Simulation summary

Formula & Case & Method & Remark & ΔP across the domain wall with O confined to its cation tetrahedron [μC/cm²] \\
\hline
180° DW on (010) in o-HfO$_2$ (Pca21) & with the tetragonal pattern reversed and the polar layers shifted by half a cell, at +2% biaxial strain across the polar axis & DFT-PBEsol & not checked against measurements & 94.2 \\